Computed values

Co3CsO6 [C2/m] by GGA-PBEsol → lowest zone-center optical phonon frequency (negative if imaginary) 39.49 1/cm
Bi2AuCa [I4/mmm] by GGA-PBEsol → lowest zone-center optical phonon frequency (negative if imaginary) 30.64 1/cm
Fe2TiZr [P4/mmm] by PET-OMat-S (machine-learned potential) → lowest zone-center optical phonon frequency (negative if imaginary) 120.7 1/cm
Ta5Mo [C2/m] by PET-OMat-S (machine-learned potential) → lowest zone-center optical phonon frequency (negative if imaginary) 98.61 1/cm
ScYCSe [P6_3mc] by PET-OMat-S (machine-learned potential) → lowest zone-center optical phonon frequency (negative if imaginary) 76.10 1/cm
SnAg6Au5 [Immm] by GGA-PBEsol → lowest zone-center optical phonon frequency (negative if imaginary) 55.66 1/cm
Au3Pd3Mg [P6_3/m] by GGA-PBEsol → lowest zone-center optical phonon frequency (negative if imaginary) 65.39 1/cm
AuZr4As [P4/mcc] by GGA-PBEsol → lowest zone-center optical phonon frequency (negative if imaginary) 74.34 1/cm
ZrHf2S2Se4 [C2/m] by MACE-MPA-0+D3(BJ) (machine-learned potential) → lowest zone-center optical phonon frequency (negative if imaginary) 45.23 1/cm
NiNbTa [Fmmm] by GGA-PBEsol → lowest zone-center optical phonon frequency (negative if imaginary) 82.04 1/cm
Fe13Si2 [C2/m] by r²SCAN (remark: doubtful) → lowest zone-center optical phonon frequency (negative if imaginary) 141.8 1/cm
Zr4RuRh [P4/mmm] by GGA-PBEsol → lowest zone-center optical phonon frequency (negative if imaginary) 71.43 1/cm
ZrSc5N6 [C2/m] by MACE-MPA-0 (machine-learned potential) → lowest zone-center optical phonon frequency (negative if imaginary) 179.6 1/cm
Fe2YBSi [I4mm] by GGA-PBEsol (remark: doubtful: it relaxed to a cell whose proportions differ from the given one's by over 8%) → lowest zone-center optical phonon frequency (negative if imaginary) 181.6 1/cm
Ti5Sb [Cmmm] by PET-MAD-S 1.6 (machine-learned potential) → lowest zone-center optical phonon frequency (negative if imaginary) 140.8 1/cm
Ag2TeS [Cmc21] by GGA-PBEsol → lowest zone-center optical phonon frequency (negative if imaginary) 27.96 1/cm
Mg2Cd3SSe4 [R3m] by GGA-PBEsol → lowest zone-center optical phonon frequency (negative if imaginary) 24.76 1/cm
K2CuCoH6 [P-3m1] by GGA-PBEsol → lowest zone-center optical phonon frequency (negative if imaginary) 78.86 1/cm
FeVTi2 [P4/mmm] by r²SCAN → lowest zone-center optical phonon frequency (negative if imaginary) 174.3 1/cm
Nb2ScB4 [Immm] by GGA-PBEsol → lowest zone-center optical phonon frequency (negative if imaginary) 192.7 1/cm
PdRu4Si5 [P4/mmm] by PET-OMat-S (machine-learned potential) → lowest zone-center optical phonon frequency (negative if imaginary) 46.22 1/cm
Sn3Ir2 [C2/c] by GGA-PBEsol → lowest zone-center optical phonon frequency (negative if imaginary) 60.73 1/cm
Ni4Pd [C2/m] by MEAM (force field) → lowest zone-center optical phonon frequency (negative if imaginary) 139.7 1/cm
Al2Cr3WC2 [P3m1] by GGA-PBEsol → lowest zone-center optical phonon frequency (negative if imaginary) 83.25 1/cm
PdLaGeN [P4/nmm] by PET-MAD-S 1.6 (machine-learned potential) → lowest zone-center optical phonon frequency (negative if imaginary) 67.94 1/cm
Ni2RhRu [I-4m2] by GGA-PBEsol → lowest zone-center optical phonon frequency (negative if imaginary) 192.6 1/cm
BiZrY [I4/mmm] by GGA-PBEsol → lowest zone-center optical phonon frequency (negative if imaginary) 62.96 1/cm
CrK3H6 [Fm-3m] by MACE-MPA-0 (machine-learned potential) → lowest zone-center optical phonon frequency (negative if imaginary) -126.9 1/cm
SnAu3La3Mg2 [Amm2] by GGA-PBEsol → lowest zone-center optical phonon frequency (negative if imaginary) 58.63 1/cm
ZnAg4Sc5 [P4/mmm] by GGA-PBEsol → lowest zone-center optical phonon frequency (negative if imaginary) 55.00 1/cm
TaPd2Cu [I4/mmm] by PET-OMAD-S (machine-learned potential) → lowest zone-center optical phonon frequency (negative if imaginary) 134.4 1/cm
SnCu2Sr [P6_3/mmc] by PET-OMAD-S (machine-learned potential) → lowest zone-center optical phonon frequency (negative if imaginary) 40.81 1/cm